formula  system  method  remark  result
a-InGaZnO (In:Ga:Zn = 1:4:1)  Ga atom (neighbours O at 1.87, 1.95, 1.97, 1.97, 2.11 and 2.29 Å; nearest metal Ga at 2.89 Å; 4.45 Å from the defect) at an O vacancy (charge +1; the missing O was bonded to 1 In and 1 Ga; nearest metals Ga at 1.9 Å, In at 1.9 Å, Ga at 2.7 Å, Zn at 3.0 Å and Ga at 3.6 Å)  HSE06 on r2SCAN geometries  not checked against measurements; a learned potential made the glass; this method's Ga and In couplings were 30 to 70% too small in two measured radicals; the isotropic part lacks core polarization; this form is never the stable one in HSE06  isotropic ⁶⁹Ga hyperfine coupling 38.2 MHz; principal ⁶⁹Ga hyperfine value (smallest in size) 36.3 MHz; principal ⁶⁹Ga hyperfine value (middle in size) 36.5 MHz; principal ⁶⁹Ga hyperfine value (largest in size) 41.9 MHz
amorphous InGaZnO4 (cooled at 3 K/ps)  Ga atom (neighbours O at 1.84, 1.89 and 1.89 Å; nearest metal Zn at 2.95 Å; 1.84 Å from the defect) with the most spin in its sphere at an O vacancy (charge +1; the missing O was bonded to 1 Ga and 2 Zn; nearest metals Ga at 1.8 Å, Zn at 2.1 Å, Zn at 2.1 Å, Zn at 3.2 Å and Zn at 3.5 Å)  HSE06 on r2SCAN geometries  not checked against measurements; a learned potential made the glass; this method's Ga and In couplings were 30 to 70% too small in two measured radicals; the isotropic part lacks core polarization; this form is never the stable one in HSE06  isotropic ⁶⁹Ga hyperfine coupling 2295 MHz; principal ⁶⁹Ga hyperfine value (smallest in size) 2218 MHz; principal ⁶⁹Ga hyperfine value (middle in size) 2218 MHz; principal ⁶⁹Ga hyperfine value (largest in size) 2450 MHz
amorphous In-Ga-Zn oxide (In:Ga:Zn = 4:2:3)  Ga atom (neighbours O at 1.83, 1.88, 1.89 and 2.28 Å; nearest metal Zn at 2.83 Å; 1.8 Å from the defect) at an O vacancy (charge +1; the missing O was bonded to 1 In and 2 Ga; nearest metals Ga at 1.8 Å, In at 1.9 Å, Ga at 2.9 Å, In at 3.0 Å and Zn at 3.3 Å)  HSE06 on r2SCAN geometries  not checked against measurements; a learned potential made the glass; this method's Ga and In couplings were 30 to 70% too small in two measured radicals; the isotropic part lacks core polarization; this form is never the stable one in HSE06  isotropic ⁶⁹Ga hyperfine coupling 625 MHz; principal ⁶⁹Ga hyperfine value (smallest in size) 578 MHz; principal ⁶⁹Ga hyperfine value (middle in size) 581 MHz; principal ⁶⁹Ga hyperfine value (largest in size) 714 MHz
a-InGaZnO (In:Ga:Zn = 2:1:2)  Ga atom (neighbours O at 1.82, 1.86, 1.94 and 2.20 Å; nearest metal Zn at 2.92 Å; 1.7 Å from the defect) at an O vacancy (charge +1; the missing O was bonded to 1 In and 2 Ga; nearest metals Ga at 1.7 Å, Ga at 1.9 Å, In at 2.6 Å, Ga at 3.1 Å and Zn at 3.4 Å)  HSE06 on r2SCAN geometries  not checked against measurements; a learned potential made the glass; this method's Ga and In couplings were 30 to 70% too small in two measured radicals; the isotropic part lacks core polarization; this form is never the stable one in HSE06  isotropic ⁶⁹Ga hyperfine coupling 842 MHz; principal ⁶⁹Ga hyperfine value (smallest in size) 798 MHz; principal ⁶⁹Ga hyperfine value (middle in size) 799 MHz; principal ⁶⁹Ga hyperfine value (largest in size) 929 MHz
amorphous Ga-Zn mixed oxide with a molar Ga-to-Zn ratio of 2:1  Ga atom (neighbours O at 1.81, 1.84, 1.89, 2.01 and 2.34 Å; nearest metal Zn at 2.86 Å; 4.71 Å from the defect) at an O vacancy (charge +1; the missing O was bonded to 2 Ga and 1 Zn; nearest metals Ga at 1.4 Å, Ga at 1.8 Å, Zn at 2.6 Å, Ga at 3.5 Å and Zn at 3.6 Å)  HSE06 on r2SCAN geometries  not checked against measurements; a learned potential made the glass; this method's Ga and In couplings were 30 to 70% too small in two measured radicals; the isotropic part lacks core polarization; this form is never the stable one in HSE06  isotropic ⁶⁹Ga hyperfine coupling 62.1 MHz; principal ⁶⁹Ga hyperfine value (smallest in size) 58.7 MHz; principal ⁶⁹Ga hyperfine value (middle in size) 58.8 MHz; principal ⁶⁹Ga hyperfine value (largest in size) 68.7 MHz
amorphous Ga-Zn mixed oxide with a molar Ga-to-Zn ratio of 1:2  Ga atom (neighbours O at 1.89, 1.93 and 2.00 Å; nearest metal Zn at 3.09 Å; 2.67 Å from the defect) with the most spin in its sphere at an O vacancy holding one H (charge 0; as H on metal; the missing O was bonded to 1 Ga and 3 Zn; nearest metals Zn at 1.7 Å, Zn at 1.9 Å, Zn at 2.3 Å, Ga at 2.7 Å and Zn at 3.3 Å)  LAK on r2SCAN geometries  not checked against measurements; a learned potential made the glass; the isotropic part lacks core polarization; this form is never the stable one in HSE06  isotropic ⁶⁹Ga hyperfine coupling 2357 MHz; principal ⁶⁹Ga hyperfine value (smallest in size) 2311 MHz; principal ⁶⁹Ga hyperfine value (middle in size) 2313 MHz; principal ⁶⁹Ga hyperfine value (largest in size) 2445 MHz
amorphous Ga-Zn mixed oxide with a molar Ga-to-Zn ratio of 5:1  Ga atom (neighbours O at 1.82, 1.86, 1.87 and 1.95 Å; nearest metal Ga at 2.98 Å; 4.5 Å from the defect) at an O vacancy holding one H (charge 0; as H on metal; the missing O was bonded to 3 Ga; nearest metals Ga at 1.5 Å, Ga at 1.8 Å, Ga at 2.1 Å, Ga at 3.2 Å and Ga at 3.7 Å)  HSE06 on r2SCAN geometries  not checked against measurements; a learned potential made the glass; this method's Ga and In couplings were 30 to 70% too small in two measured radicals; the isotropic part lacks core polarization; this form is never the stable one in HSE06  isotropic ⁶⁹Ga hyperfine coupling 53.5 MHz; principal ⁶⁹Ga hyperfine value (smallest in size) 50.9 MHz; principal ⁶⁹Ga hyperfine value (middle in size) 51.5 MHz; principal ⁶⁹Ga hyperfine value (largest in size) 58.0 MHz
a-InGaZnO (In:Ga:Zn = 1:1:2)  Ga atom (neighbours O at 1.82, 1.85 and 1.86 Å; nearest metal Ga at 3.04 Å; 1.89 Å from the defect) with the most spin in its sphere at an O vacancy holding one H (charge 0; as H on metal; the missing O was bonded to 2 Ga and 1 Zn; nearest metals Ga at 1.9 Å, Zn at 2.5 Å, Ga at 2.7 Å, Zn at 3.1 Å and Zn at 3.2 Å)  HSE06 on r2SCAN geometries  not checked against measurements; a learned potential made the glass; this method's Ga and In couplings were 30 to 70% too small in two measured radicals; the isotropic part lacks core polarization; this form is never the stable one in HSE06  isotropic ⁶⁹Ga hyperfine coupling 2113 MHz; principal ⁶⁹Ga hyperfine value (smallest in size) 2036 MHz; principal ⁶⁹Ga hyperfine value (middle in size) 2038 MHz; principal ⁶⁹Ga hyperfine value (largest in size) 2266 MHz
am-Ga2O3  Ga atom (neighbours O at 1.87, 1.90, 1.93, 1.96 and 1.99 Å; nearest metal Ga at 2.90 Å; 4.67 Å from the defect) at an O vacancy holding one H (charge 0; as H on metal; the missing O was bonded to 3 Ga; nearest metals Ga at 1.7 Å, Ga at 1.9 Å, Ga at 2.5 Å, Ga at 3.3 Å and Ga at 3.3 Å)  LAK on r2SCAN geometries  not checked against measurements; a learned potential made the glass; the isotropic part lacks core polarization; this form is never the stable one in HSE06  isotropic ⁶⁹Ga hyperfine coupling 94.0 MHz; principal ⁶⁹Ga hyperfine value (smallest in size) 91.0 MHz; principal ⁶⁹Ga hyperfine value (middle in size) 91.0 MHz; principal ⁶⁹Ga hyperfine value (largest in size) 100 MHz
a-InGaZnO (In:Ga:Zn = 1:2:1)  Ga atom (neighbours O at 1.78, 1.79 and 1.89 Å; nearest metal Zn at 2.73 Å; 1.83 Å from the defect) at an O vacancy holding one H (charge 0; as H on metal; the missing O was bonded to 1 In and 2 Ga; nearest metals In at 1.5 Å, Ga at 1.8 Å, Zn at 2.3 Å, Ga at 2.8 Å and Zn at 3.7 Å)  r2SCAN  not checked against measurements; a learned potential made the glass; this method's Ga and In couplings were 30 to 70% too small in two measured radicals; the isotropic part lacks core polarization; this form is never the stable one in HSE06  isotropic ⁶⁹Ga hyperfine coupling 442 MHz; principal ⁶⁹Ga hyperfine value (smallest in size) 392 MHz; principal ⁶⁹Ga hyperfine value (middle in size) 398 MHz; principal ⁶⁹Ga hyperfine value (largest in size) 535 MHz
a-InGaZnO (In:Ga:Zn = 1:3:2)  Ga atom (neighbours O at 1.80, 1.84 and 1.84 Å; nearest metal Ga at 3.01 Å; 1.86 Å from the defect) with the most spin in its sphere at an O vacancy (charge +1; the missing O was bonded to 1 In and 2 Ga; nearest metals Ga at 1.8 Å, Ga at 1.9 Å, In at 2.7 Å, Zn at 3.4 Å and In at 3.5 Å)  LAK on r2SCAN geometries  not checked against measurements; a learned potential made the glass; the isotropic part lacks core polarization; this form is never the stable one in HSE06  isotropic ⁶⁹Ga hyperfine coupling 823 MHz; principal ⁶⁹Ga hyperfine value (smallest in size) 767 MHz; principal ⁶⁹Ga hyperfine value (middle in size) 769 MHz; principal ⁶⁹Ga hyperfine value (largest in size) 933 MHz
amorphous Ga-Zn mixed oxide with a molar Ga-to-Zn ratio of 1:1  Ga atom (neighbours O at 1.84, 1.84, 1.85 and 1.87 Å; nearest metal Ga at 3.18 Å; 3.1 Å from the defect) at interstitial H (charge 0; as H on metal; nearest metals Zn at 1.7 Å, Zn at 2.0 Å, Ga at 3.0 Å, Ga at 3.1 Å and Ga at 3.1 Å)  HSE06 on r2SCAN geometries  a learned potential made the glass; this method's Ga and In couplings were 30 to 70% too small in two measured radicals; the isotropic part lacks core polarization; this form is never the stable one in HSE06  isotropic ⁶⁹Ga hyperfine coupling -13.3 MHz; principal ⁶⁹Ga hyperfine value (smallest in size) -12.2 MHz; principal ⁶⁹Ga hyperfine value (middle in size) -13.4 MHz; principal ⁶⁹Ga hyperfine value (largest in size) -14.2 MHz
amorphous In-Ga-Zn oxide (In:Ga:Zn = 5:1:3)  metal with the most spin at an O vacancy (charge +1)  HSE06 on r2SCAN geometries  not checked against measurements; a learned potential made the glass; this method's Ga and In couplings were 30 to 70% too small in two measured radicals; the isotropic part lacks core polarization; such forms are almost never the stable ones; some sites may ionize in a larger cell; some sites aren't minima in HSE06  isotropic ⁶⁹Ga hyperfine coupling (mean over 4 sites where that is Ga) 1023 MHz; isotropic ⁶⁹Ga hyperfine coupling (lowest of 4 sites where that is Ga) 579 MHz; isotropic ⁶⁹Ga hyperfine coupling (highest of 4 sites where that is Ga) 1403 MHz; scatter (1σ) of the isotropic ⁶⁹Ga hyperfine coupling (over 4 sites where that is Ga) 360 MHz
amorphous In-Ga-Zn oxide (In:Ga:Zn = 2:3:1)  Ga atom (neighbours O at 1.89, 1.89, 1.93, 2.00 and 2.11 Å; nearest metal Ga at 2.99 Å; 2.66 Å from the defect) at interstitial H (charge 0; as H on metal; nearest metals Zn at 1.8 Å, Ga at 2.6 Å, Ga at 2.7 Å, Ga at 2.9 Å and Zn at 3.1 Å)  r2SCAN  a learned potential made the glass; this method's Ga and In couplings were 30 to 70% too small in two measured radicals; the isotropic part lacks core polarization; this form is never the stable one in HSE06  isotropic ⁶⁹Ga hyperfine coupling -27.4 MHz; principal ⁶⁹Ga hyperfine value (smallest in size) -27.0 MHz; principal ⁶⁹Ga hyperfine value (middle in size) -27.4 MHz; principal ⁶⁹Ga hyperfine value (largest in size) -27.9 MHz
amorphous Ga-Zn mixed oxide with a molar Ga-to-Zn ratio of 1:5  Ga atom (neighbours O at 1.82, 1.84, 1.86 and 1.88 Å; nearest metal Zn at 2.80 Å; 2.32 Å from the defect) at an O vacancy (charge +1; the missing O was bonded to 1 Ga and 3 Zn; nearest metals Zn at 1.4 Å, Zn at 2.1 Å, Zn at 2.2 Å, Ga at 2.3 Å and Zn at 3.4 Å)  HSE06 on r2SCAN geometries  not checked against measurements; a learned potential made the glass; this method's Ga and In couplings were 30 to 70% too small in two measured radicals; the isotropic part lacks core polarization; this form is never the stable one in HSE06  isotropic ⁶⁹Ga hyperfine coupling -37.1 MHz; principal ⁶⁹Ga hyperfine value (smallest in size) -35.2 MHz; principal ⁶⁹Ga hyperfine value (middle in size) -37.9 MHz; principal ⁶⁹Ga hyperfine value (largest in size) -38.1 MHz
a-InGaZnO (In:Ga:Zn = 1:3:6)  Ga atom (neighbours O at 1.81, 1.81 and 1.89 Å; nearest metal Zn at 2.68 Å; 1.83 Å from the defect) with the most spin in its sphere at an O vacancy (charge +1; the missing O was bonded to 2 Ga and 2 Zn; nearest metals Ga at 1.8 Å, Zn at 2.2 Å, Zn at 2.4 Å, Ga at 3.0 Å and Zn at 3.1 Å)  LAK on r2SCAN geometries  not checked against measurements; a learned potential made the glass; it may ionize in a larger cell; the isotropic part lacks core polarization; this form is never the stable one in HSE06  isotropic ⁶⁹Ga hyperfine coupling 1792 MHz; principal ⁶⁹Ga hyperfine value (smallest in size) 1721 MHz; principal ⁶⁹Ga hyperfine value (middle in size) 1724 MHz; principal ⁶⁹Ga hyperfine value (largest in size) 1931 MHz
amorphous In-Ga mixed oxide with a molar In-to-Ga ratio of 1:1  Ga atom (neighbours O at 1.86, 1.87, 1.90, 1.94 and 2.22 Å; nearest metal Ga at 3.15 Å; 4.26 Å from the defect) at an O vacancy holding one H (charge 0; as H on metal; the missing O was bonded to 3 In; nearest metals In at 1.9 Å, In at 2.1 Å, Ga at 3.2 Å, In at 3.3 Å and In at 3.5 Å)  HSE06 on r2SCAN geometries  not checked against measurements; a learned potential made the glass; it may ionize in a larger cell; this method's Ga and In couplings were 30 to 70% too small in two measured radicals; the isotropic part lacks core polarization; this form is never the stable one in HSE06  isotropic ⁶⁹Ga hyperfine coupling 104 MHz; principal ⁶⁹Ga hyperfine value (smallest in size) 99.0 MHz; principal ⁶⁹Ga hyperfine value (middle in size) 100 MHz; principal ⁶⁹Ga hyperfine value (largest in size) 112 MHz
a-InGaZnO (In:Ga:Zn = 1:1:4)  Ga atom (neighbours O at 1.81, 1.83 and 1.85 Å; nearest metal Zn at 2.80 Å; 1.88 Å from the defect) with the most spin in its sphere at an O vacancy (charge +1; the missing O was bonded to 1 Ga and 2 Zn; nearest metals Zn at 1.8 Å, Ga at 1.9 Å, Zn at 2.3 Å, Zn at 3.5 Å and Zn at 3.6 Å)  r2SCAN  not checked against measurements; a learned potential made the glass; this method's Ga and In couplings were 30 to 70% too small in two measured radicals; the isotropic part lacks core polarization; this form is never the stable one in HSE06  isotropic ⁶⁹Ga hyperfine coupling 949 MHz; principal ⁶⁹Ga hyperfine value (smallest in size) 890 MHz; principal ⁶⁹Ga hyperfine value (middle in size) 894 MHz; principal ⁶⁹Ga hyperfine value (largest in size) 1062 MHz
a-InGaZnO (In:Ga:Zn = 5:1:6)  Ga atom (neighbours O at 1.81, 1.83 and 1.87 Å; nearest metal In at 3.02 Å; 1.81 Å from the defect) with the most spin in its sphere at an O vacancy (charge +1; the missing O was bonded to 2 In, 1 Ga and 1 Zn; nearest metals Ga at 1.8 Å, In at 2.0 Å, Zn at 2.4 Å, In at 2.7 Å and In at 3.6 Å)  HSE06 on r2SCAN geometries  not checked against measurements; a learned potential made the glass; this method's Ga and In couplings were 30 to 70% too small in two measured radicals; the isotropic part lacks core polarization; this form is never the stable one in HSE06  isotropic ⁶⁹Ga hyperfine coupling 1148 MHz; principal ⁶⁹Ga hyperfine value (smallest in size) 1081 MHz; principal ⁶⁹Ga hyperfine value (middle in size) 1084 MHz; principal ⁶⁹Ga hyperfine value (largest in size) 1279 MHz
amorphous In-Ga mixed oxide with a molar In-to-Ga ratio of 2:1  Ga atom (neighbours O at 1.82, 1.84, 1.85 and 1.88 Å; nearest metal In at 3.05 Å; 4.75 Å from the defect) at an O vacancy (charge +1; the missing O was bonded to 2 In and 2 Ga; nearest metals Ga at 1.8 Å, In at 2.5 Å, Ga at 2.6 Å, In at 2.8 Å and Ga at 3.4 Å)  HSE06 on r2SCAN geometries  not checked against measurements; a learned potential made the glass; it may ionize in a larger cell; this method's Ga and In couplings were 30 to 70% too small in two measured radicals; the isotropic part lacks core polarization; this form is never the stable one in HSE06  isotropic ⁶⁹Ga hyperfine coupling 105 MHz; principal ⁶⁹Ga hyperfine value (smallest in size) 101 MHz; principal ⁶⁹Ga hyperfine value (middle in size) 102 MHz; principal ⁶⁹Ga hyperfine value (largest in size) 111 MHz
amorphous In-Ga mixed oxide with a molar In-to-Ga ratio of 1:5  Ga atom (neighbours O at 1.84, 1.84, 1.85 and 1.90 Å; nearest metal Ga at 3.17 Å; 4.08 Å from the defect) at an O vacancy (charge +1; the missing O was bonded to 3 Ga; nearest metals Ga at 1.6 Å, Ga at 1.8 Å, Ga at 2.1 Å, Ga at 3.2 Å and Ga at 3.9 Å)  LAK on r2SCAN geometries  not checked against measurements; a learned potential made the glass; the isotropic part lacks core polarization; this form is never the stable one in HSE06  isotropic ⁶⁹Ga hyperfine coupling 66.7 MHz; principal ⁶⁹Ga hyperfine value (smallest in size) 63.0 MHz; principal ⁶⁹Ga hyperfine value (middle in size) 63.1 MHz; principal ⁶⁹Ga hyperfine value (largest in size) 74.1 MHz